Compound  Space group  Case  Functional  Remark  Result
o-HfO₂  Pca2₁  scandium–vacancy complex (Sc(Hf)–V(O)), charge +2, spin 1/2, on the O site with 3 Hf at a mean 2.10 Å, about C1 symmetry, nucleus: Sc with 6 O at 2.05 to 2.26 Å, part of the defect, 2.26 Å from the atom with the most spin  DD-PBE0 on HSE06 geometries  transition-metal guests' couplings missed their lab check; the electron may be partly the host's own  isotropic ⁴⁵Sc hyperfine coupling constant A_iso -8.40 MHz; axial anisotropic part b of the scandium-45 hyperfine tensor (A∥ = a + 2b) 0.97 MHz
a C dangling bond (backed by three Si, a C adatom over a second-layer C) near the interface of nitrided SiO2 on the polar faces of 4H-SiC  -  0.5 Å into the amorphous SiO2 from interface 1, the Si face, (0001), of 4H-SiC against nitrided SiO2, total charge -1, reaction: C-H + H in a bond of the channel → bare C + H2  r2SCAN  one path at one site in one model; the bonds that change differ from those named; a lower spin state wasn't relaxed; the same calculation in HSE06 missed its lab check  Ea (forward) 4.35 eV; Ea,rev 0.93 eV; reaction energy, ΔE 3.41 eV
CN(ads) on (Al,Co)-terminated CoAl(110) with N preadsorbed at 4.4 nm⁻²  -  0.91 nm² cell  rev-vdW-DF2  -  d_min(C–Al), adsorbate C to surface Al 2.00 Å; d_min(C–Co), adsorbate C to surface Co 2.02 Å; d_min(N–Al), adsorbate N to surface Al 1.96 Å; d_min(N–Co), adsorbate N to surface Co 2.07 Å; C-N bond length of the adsorbed species 1.26 Å
nitrogen-vacancy–hydrogen complex near the interface of Si₃N₄-capped polar GaN  -  1.5 Å into the amorphous Si3N4 from interface 1, the Ga face, (0001), of GaN against Si3N4  HSE06  one site in one model; the passivant doesn't stay bonded at the defect; the defect moves or rebonds away from this site  net spin moment, q = +2 0.00 μB; nearest-neighbor distance of the H atom, to N, charge state +2 1.040 Å; q_IAO(H), charge state +2 0.31 e
short-circuited IrO₂(110)/P4mm-PbTiO₃(001)/IrO₂(110) heterostructure with O-terminated IrO₂ at both interfaces  -  11 cation planes thick, ending in TiO2, rutile IrO2 strained to fit the film, abrupt single-domain model  RPBE on r2SCAN+rVV10 geometries  not checked against measurements; an electrode reconstructed; a band edge is near the Fermi level in r2SCAN+rVV10, so carriers may spill into the film  out-of-plane internal field E_int in the film (positive if parallel to the polarization) -2.2 MV/cm
bare (11̄02)-oriented α-Al₂O₃ surface  -  etch step CF3I(g) → CF3 (on 1 Al and 1 O) + I (on 2 Al) (CF3I breaking its C-I bond), 1.22 nm² cell  transition-state theory on r2SCAN+rVV10  not checked against measurements  common logarithm of the rate in s⁻¹ per empty site for crossing the barrier from the gas at 1 Torr and 250 °C -8.6; common logarithm of the rate in s⁻¹ per empty site for crossing the barrier from the gas at 1 Torr and 600 °C -4.6; log10 of the elementary-step rate constant in s⁻¹ from the adsorbed state at T = 25 °C -15.9; log10 of the elementary-step rate constant in s⁻¹ from the adsorbed state at T = 250 °C -3.7; log10 of the elementary-step rate constant in s⁻¹ from the adsorbed state at T = 600 °C 2.9
MoSi₂  I4/mmm  Ga in solid solution, rich limits set by the pure elements or spontaneous vacancies, ignoring other compounds  PBEsol on r2SCAN geometries  not checked against measurements; may not be converged with the cell's size; this route is in doubt  equilibrium activation energy for diffusion by the interstitial mechanism, relative to its most stable site (Mo-rich limit) 6.18 eV; equilibrium activation energy for diffusion by the interstitial mechanism, relative to its most stable site (Si-rich limit) 5.28 eV
dissociative attachment of a free electron to CoI(CO)₃ (gas phase, products Co(CO)₃⁻ and I)  -  -  CCSD(T)//ωB97X-D3(BJ)  not checked against measurements; a large triples correction; a ground state's spin is unsure  thermochemical threshold at 0 K 0.15 eV
InGaZnO4 (R3m) with Sc on 11.1% of the In sites (1.4×10²¹ cm⁻³)  -  crystal with Ga and Zn in separate layers, periodic array of neutral dopants, at the undoped r2SCAN lattice, no spin-orbit coupling  LAK on r2SCAN geometries  not checked against measurements  M_rms·V_cell for dopant scattering of electrons (q = 0.73 Å⁻¹, states 1.51 eV from Ec) 42 eV Å³
fluorinated hexagonal (wurtzite) ZnO(101̄0) with a surface F density of 11.9 nm⁻²  -  surface Zn atom (bonded to 3 F and O, and to Cl of the adsorbate; 1.4 Å below the adsorbate-free surface's top heavy atom) beside reacted SiH2Cl2 (split into ClFH2Si (with F from the slab, with no bond to the surface) and Cl (on Zn)), coverage 0.75 per nm²  HSE06 ΔSCF on r2SCAN+rVV10 geometries  its lab check passed, but had no case like this; the surface is metastable, as it has a lower form; its calibration, in a metal, may not carry over; other products may be lower  Zn 2p3/2 binding energy (referenced to the vacuum level of the adsorbate-free surface, calibrated to one measured line) 1028.98 eV
the gas-phase oxidative addition MoBr4 + H2O → MoH(OH)Br4  -  -  PBE0-D3(BJ)//ωB97X-D3(BJ)  the same calculation in ωB97M-V missed its lab check on activation energies; a lower saddle may exist  enthalpy barrier at 298 K with respect to the free reactants on the singlet potential energy surface 201.6 kJ/mol
a single Sn adatom on Si(111), with one Cl on each top Si atom  -  -  r2SCAN+rVV10  this method missed its lab check on metal adatoms; the adatom is metastable, as it's lower once it enters or rearranges the surface  adatom adsorption energy E_ads (gas-phase atom as zero, negative if bound) -0.883 eV
Ga replacing Hf near the interface of an amorphous HfO₂ layer on amorphous InGa₃Zn₂O₈  -  1.9 Å into the amorphous HfO2 from interface 1, at a site bonded to 6 O  TASK  one site in one model; involves a charge at which the stack's own anions bond to each other; not converged with the cell's size; the same calculation in HSE06 missed its lab check  effective electron correlation energy, U_eff, of the defect in charge state 0 -0.24 eV
monoclinic ZrO₂  -  iron-on-zirconium substitution (Fe(Zr)), net spin 5 μB at charge -1 and 4 μB at charge -2  HISS  such values missed their lab check  E(q = -1, Req of q = -2) − E(q = -1, Req of q = -1) 1.05 eV; Huang–Rhys factor on the q = -1 potential energy surface, starting from the q = -2 structure 18; effective phonon energy at charge -1, -1/-2 configuration coordinate 53 meV; E(q = -2, Req of q = -1) − E(q = -2, Req of q = -2) 1.04 eV; Huang–Rhys factor on the q = -2 potential energy surface, starting from the q = -1 structure 19; effective phonon energy at charge -2, -1/-2 configuration coordinate 50 meV
amorphous In-Ga-Zn-O (In:Ga:Zn = 2:1:1)  -  In atom (bonded to 6 O; 2.29 Å from the defect) at an O vacancy (charge +2; the missing O was bonded to 1 In and 2 Ga; nearest metals Ga at 1.7 Å, Ga at 2.2 Å, In at 2.3 Å, Zn at 3.1 Å and In at 3.3 Å)  r2SCAN  such values missed their lab check, which had only other elements; a learned potential made the glass; includes a lasting rearrangement of the glass  ¹¹⁵In nuclear quadrupole coupling constant (C_Q) 214 MHz; asymmetry parameter η of the electric field gradient tensor 0.37
gas-phase ion-pair formation e⁻ + MnEt(CO)5 → Mn(CO)5⁻ + C2H5⁺ + e⁻  -  -  B2GP-PLYP-D3(BJ)//ωB97X-D3(BJ)  not checked against measurements; the double hybrid and the other functionals disagree  thermochemical threshold at 0 K 5.95 eV
(101) surface of α-cristobalite SiO₂ with 4.9 Q³ silanols/nm²  -  band of the torsion of OH bonded to Si (one mode per cell) at the reacting site after the step O-H* + Hf(MeCp)2Me(OMe) → O-Hf(MeCp)Me(OMe)* + MeCpH, 1.6 nm² cell  PBEsol  such values missed their lab check in r2SCAN+rVV10; the product may have lower forms  harmonic vibrational wavenumber ν̃ 867 cm-1
Hf₀.₅Zr₀.₅O₂:Ti (Pca2₁, Ti on 12.5% of cation sites)  -  clamped to the polar phase's (001) plane at +2% biaxial strain, in its own lowest orientation, one quasi-random Hf14Zr14Ti4O64 cell  r2SCAN+rVV10  not checked against measurements  shortest axis of the pseudocubic unit cell 4.957 Å; intermediate pseudocubic lattice constant 5.096 Å; pseudocubic long-axis length 5.340 Å
scission of the Hf–O linkage in Hf(OH)₃–OAl(OH)₂(H₂O) (cluster representing doped or mixed HfO₂) by HF in the presence of H₃O⁺ in water  -  3 further explicit waters, etchant at 1 mol/L, its parts already together, a path on which the metal first binds the new group  PBE0-D3(BJ)/SMD//B3LYP-D4  this method missed its lab check; the change with temperature is unreliable; the metal has fewer neighbors than in many solids, so may react far more easily than its film; the metal may hold too few waters; ωB97M-V's barriers on metals are below measured ones; forms with a further bridge, which can be much lower, were left out  log10 of the per-bond transition state theory rate in s⁻¹ at 80 °C with 1 M preformed etchant complex 5.6
Mo₃Si  Pm3̄n  migration of the sodium interstitial  PBEsol on r2SCAN geometries  not checked against measurements  activation energy for migration in three dimensions 0.55 eV; highest saddle-point energy along the Na diffusion path relative to bulk Na 10.18 eV
single Ge impurity in carbon-doped silicon oxide (SiCOH) with 25% CH₂ bridging  -  charge 0, mean over cells' lowest sites  r2SCAN  the glass is a bond-switching model  QTAIM charge of Ge 1.08 e; spin moment of the whole cell (N↑ − N↓) 0.0 μB
otherwise H-terminated Ge(001)-(2×1)  -  reaction I* + H* → HI(g) (recombinative desorption) at facing atoms of two dimer rows (Ge-I and Ge-H), 2.56 nm² cell  r2SCAN+rVV10  this method missed its lab check on barriers; no saddle was found  energy barrier 2.71 eV
amorphous In-Ga-Zn oxide (In:Ga:Zn = 2:1:2)  -  In atom (neighbours O at 2.03, 2.07, 2.08 and 2.11 Å; nearest metal Ga at 3.32 Å; 2.54 Å from the defect) at interstitial H (charge +1; as a hydroxyl; nearest metals In at 2.5 Å, In at 2.5 Å, In at 2.7 Å, Zn at 3.0 Å and In at 3.3 Å)  r2SCAN  not checked against measurements; a learned potential made the glass; without the cell's charged background, about 0.2 eV higher per unit of positive charge; with the core hole its sign may differ  In 1s binding energy shift in the initial-state approximation, relative to the In mean in the pristine film 0.55 eV; defect-induced initial-state shift in the In 1s binding energy of the same atom 0.41 eV
gaseous CuCp(PF3)  -  name: (cyclopentadienyl)(trifluorophosphine)copper  binary-encounter-Bethe (BEB) theory on G0W0 levels//ωB97X-D3(BJ)  not checked against measurements  total ionization cross section at an incident electron energy of 70 eV 20.4 Å²; total ionization cross section at an incident electron energy of 100 eV 20.8 Å²; total ionization cross section at an incident electron energy of 200 eV 18.1 Å²; total ionization cross section at an incident electron energy of 500 eV 11.6 Å²; total ionization cross section at an incident electron energy of 1000 eV 7.36 Å²
clean surface of amorphous InGaZnO₄  -  etch step CHF3(g) → CHF2 (on 1 O) + F (on 1 Ga), with the surface's O-Ga parted (CHF3 breaking its C-F bond), 1.16 nm² cell  ωB97M-V//r2SCAN+rVV10  not checked against measurements; one patch of a glass that a learned potential made  ΔE_ads before reaction (negative if bound) -0.74 eV; ΔE_rxn (separated reactants → product) -1.97 eV
TiSi  Pnma  platinum diffusing by the vacancy mechanism, on Ti's site, paired with a vacancy of Ti, axes b < c < a  r2SCAN  -  net atomic charge of Pt from Bader analysis, lowest-energy state -1.10 e; magnetic moment of Pt in the lowest-energy state 0 μB; relaxation volume in the lowest-energy state -2.7 Å^3; shortest Pt–Si interatomic distance in the most stable configuration 2.43 Å; shortest Pt–Ti interatomic distance in the most stable configuration 3.15 Å
hexagonal La2O3  P-3m1  Zr on La's site next to a vacancy of O, charge +2, spin 1/2, on the O site with 4 La at a mean 2.39 Å, about C3v symmetry, nucleus: Zr with 6 O at 2.14 to 2.18 Å, part of the defect, 4.04 Å from the atom with the most spin  PBEsol on HSE06 geometries  hardly checked against measurements for such a metal; the isotropic part is numerically unsure by about 3 MHz; the isotropic part lacks core polarization  isotropic component of the ⁹¹Zr hyperfine tensor 0.06 MHz
antipolar orthorhombic (Pbca) HfO₂ co-doped with 6.25 cat.% Al and 6.25 cat.% P  -  stress-free, one quasi-random Hf28Al2P2O64 cell  r2SCAN+rVV10  -  effective number of nearest neighbors of O 3.0; average bond distance of O to its bonded neighbors 2.034 Å
the reaction Ru(C2H5)Cp(CO)2* → Ru(C2H5)(CO)2* + (Cp)* on Ru(10-15) precovered with 4.1 C2H5 per nm²  -  1.69 nm² cell  RPBE//rev-vdW-DF2  the barrier may be far too high, as the path may not begin at the reactant's lowest pose; the saddle has no imaginary mode on a rigid slab; DFT didn't follow the whole path; the reactant is unbound in this method, so this means little  forward activation barrier from the adsorbed reactant 1.46 eV
pre-reaction complex of the gas-phase protolysis In(CH₃O)F₂ + CH₃OH → In(CH₃O)₂F + HF  -  singlet  ωB97X-D3(BJ)  -  In-F bond length (bond that breaks during the reaction) 1.97 Å; In-F MBO (bond broken on reaction) 0.77; H-O bond length (bond that breaks during the reaction) 0.97 Å; H-O MBO (bond broken on reaction) 0.93; indium–oxygen distance for the bond that the reaction forms 2.25 Å; Mayer bond index of the In-O bond that the reaction creates 0.33
H interstitial in amorphous In-W-Zn-O (In:W:Zn = 3:1:2)  -  155-atom sample no. 2  DD-PBE0  a learned potential made the glass; the activation energy is too high, to judge by measurements on In-Ga-Zn oxides  percolation threshold energy for long-range hopping above the most stable site, charge state +1 1.13 eV
NiF2(110)  -  reaction Ni* + F* + Si(CH3)3(OCH3)(g) → Ni(OCH3)* + SiF(CH3)3(g) at a top Ni atom (originally bonded to 5 F), 1.20 nm² cell  ωB97M-V//r2SCAN+rVV10  not checked against measurements  ΔE of ligand uptake -0.55 eV